Simulation summary

compound & space group & case & method & work function φ [eV] \\
\hline
cubic yttrium manganese oxide YMn7O12 & Im-3 & (100)-oriented surface, outermost layer YMn3O4, subsurface 2 O & r²SCAN & 2.9 \\
tetragonal La4GeSe3 & I4/mmm & (100)-oriented surface, outermost layer La4GeSe3, subsurface La4GeSe3 & r²SCAN+rVV10 & 2.6 \\
tetragonal intermetallic La14MgIn & P4/mmm & (101)-oriented surface, outermost layer La7Mg, subsurface La7In & r²SCAN & 3.1 \\
hexagonal calcium zinc germanide CaZnGe & P-6m2 & (10-10)-oriented surface, outermost layer half a layer of Ca, subsurface ZnGe2 & r²SCAN & 2.6 \\
monoclinic strontium phosphide SrP7 & P21/c & (10-1)-oriented surface, outermost layer Sr, subsurface P & r²SCAN & 3.9 \\
tetragonal intermetallic Ni2Pd5 & I4/mmm & (101)-oriented surface, outermost layer half a layer of Pd, subsurface Pd and Ni & r²SCAN & 4.6 \\
monoclinic intermetallic Sr2Mg3Cu2 & C2/m & (010)-oriented surface, outermost layer Sr2Mg3Cu2, subsurface Sr2Mg3Cu2 & r²SCAN & 3.0 \\
antiperovskite Mn3SnN & Pm-3m & (100) surface, ending in MnSn over Mn2N & r²SCAN & 4.3 \\
ScNi & Pm-3m & (100) surface, ending in Sc over Ni & r²SCAN & 3.6 \\
orthorhombic intermetallic MgPd5 & Cmmm & (001)-oriented surface, outermost layer 3 Pd, subsurface MgPd2 & r²SCAN & 5.0 \\
orthorhombic barium oxide Ba3O & Cmme & (010)-oriented surface, outermost layer Ba, subsurface O & r²SCAN+rVV10 & 2.7 \\
rhombohedral yttrium iron oxide YFe2O4 & R-3m & (10-110)-oriented surface, outermost layer O, subsurface Fe (out of FeO), O, O (out of FeO), Y, FeO and O & r²SCAN & 4.4 \\